Simulation summary

Task: estimate the HSE06 ΔSCF on r2SCAN geometries result for Sr_La-Va_O in A-type La2O3 (charge -1, on the O site with 6 La at 2.73 Å, atom: Sr with 6 O at 2.42 to 2.88 Å, part of the defect) (remark: such values missed their lab check, which had only other elements).
Answer: Sr 3d BE shift referenced to the strontium-on-lanthanum defect with charge -1 -0.41 eV